DFT results

## TiSi2O6 (C222)
PW91 results
remark: doubtful: it includes the strain energy of another functional's geometry
formation energy: -2.9 eV/atom